{"compound": "Zn8Cu4Ag", "space_group": "C2/m", "system": "neutral hydrogen in an interstitial position, cell size N_atoms = 26", "method": "r²SCAN+D4", "density of states within about 0.4 eV of the Fermi level [states/eV per atom]": 0.169}
{"compound": "Al2Ni2Sc", "space_group": "P4/nmm", "system": "tantalum substitutional on scandium, 1-in-8 replacement", "method": "DFT-PBEsol", "substitution energy [eV]": 1.6}